DFT results

[r2SCAN+rVV10] orthorhombic OsOCl₂ (Immm, orthorhombic): electric field gradient (EFG) Vzz at osmium nuclei = -35.6 ×10²¹ V/m², η of the EFG at Os = 0.20, modulus of the osmium nuclear quadrupole coupling e²Qq/h = 741 MHz, Os NQR frequency ν_NQR (highest line) = 373 MHz
[r²SCAN] orthorhombic YPtGeSi (Cmcm, orthorhombic): electric field gradient (EFG) Vzz at platinum nuclei = -1.17 ×10²¹ V/m², η of the EFG at Pt = 0.35
[r2SCAN+rVV10] orthorhombic BaAu₂GeS₄ (I222, orthorhombic): electric field gradient (EFG) Vzz at gold nuclei = -45.4 ×10²¹ V/m², η of the EFG at Au = 0.02
[r²SCAN] TiAuSn (P63mc): electric field gradient (EFG) Vzz at gold nuclei = 6.01 ×10²¹ V/m², η of the EFG at Au = 0.25
[r²SCAN] hexagonal PdAuO₂ (P6₃/mmc, hexagonal): electric field gradient (EFG) Vzz at gold nuclei = -27.0 ×10²¹ V/m², η of the EFG at Au = 0.00, modulus of the gold nuclear quadrupole coupling e²Qq/h = 358 MHz, Au NQR frequency ν_NQR (highest line) = 179 MHz
[r²SCAN] orthorhombic Sc₄PtAu₃ (Pmmm, orthorhombic): electric field gradient (EFG) Vzz at platinum nuclei = -3.25 ×10²¹ V/m², η of the EFG at Pt = 0.54
[r²SCAN] orthorhombic Ba₄AgAuO (Cmcm, orthorhombic): electric field gradient (EFG) Vzz at gold nuclei = 13.6 ×10²¹ V/m², η of the EFG at Au = 0.98, modulus of the gold nuclear quadrupole coupling e²Qq/h = 179 MHz, Au NQR frequency ν_NQR (highest line) = 103 MHz
[r²SCAN] tetragonal ZrNiIr₂ (P4/mmm, tetragonal): electric field gradient (EFG) Vzz at iridium nuclei = 13.0 ×10²¹ V/m², η of the EFG at Ir = 0.30, modulus of the iridium nuclear quadrupole coupling e²Qq/h = 257 MHz, Ir NQR frequency ν_NQR (highest line) = 131 MHz
[r²SCAN] monoclinic Co₃Ir₂ (C2/m, monoclinic): electric field gradient (EFG) Vzz at iridium nuclei = -3.97 ×10²¹ V/m², η of the EFG at Ir = 0.66, modulus of the iridium nuclear quadrupole coupling e²Qq/h = 78.4 MHz, Ir NQR frequency ν_NQR (highest line) = 41.9 MHz
[r2SCAN+U] monoclinic HgMn₄Cl₈ (C2/m, monoclinic): electric field gradient (EFG) Vzz at mercury nuclei = -3.17 ×10²¹ V/m², η of the EFG at Hg = 0.02, modulus of the mercury nuclear quadrupole coupling e²Qq/h = 29.6 MHz, Hg NQR frequency ν_NQR (highest line) = 14.8 MHz
[r²SCAN] tetragonal Mn₂Au (I4/mmm, tetragonal): electric field gradient (EFG) Vzz at gold nuclei = -22.1 ×10²¹ V/m², η of the EFG at Au = 0.00
[r²SCAN] Y2NiIr2 (Immm): electric field gradient (EFG) Vzz at iridium nuclei = -33.2 ×10²¹ V/m², η of the EFG at Ir = 0.92, modulus of the iridium nuclear quadrupole coupling e²Qq/h = 655 MHz, Ir NQR frequency ν_NQR (highest line) = 371 MHz
[r2SCAN+rVV10] triclinic Cs₂Tl₂HgSe₄ (P1̄, triclinic): electric field gradient (EFG) Vzz at mercury nuclei = -68.7 ×10²¹ V/m², η of the EFG at Hg = 0.13, modulus of the mercury nuclear quadrupole coupling e²Qq/h = 643 MHz, Hg NQR frequency ν_NQR (highest line) = 323 MHz
[r²SCAN] La3RhAuO (P21/m): electric field gradient (EFG) Vzz at gold nuclei = 12.5 ×10²¹ V/m², η of the EFG at Au = 0.36, modulus of the gold nuclear quadrupole coupling e²Qq/h = 165 MHz, Au NQR frequency ν_NQR (highest line) = 84.1 MHz
[r²SCAN] orthorhombic Pd₂PtZn₄ (Cmmm, orthorhombic): electric field gradient (EFG) Vzz at platinum nuclei = 21.8 ×10²¹ V/m², η of the EFG at Pt = 0.47
[r²SCAN] Y2Fe2RhIr2B4 (Fmmm): electric field gradient (EFG) Vzz at iridium nuclei = 24.0 ×10²¹ V/m², η of the EFG at Ir = 0.88, modulus of the iridium nuclear quadrupole coupling e²Qq/h = 474 MHz, Ir NQR frequency ν_NQR (highest line) = 266 MHz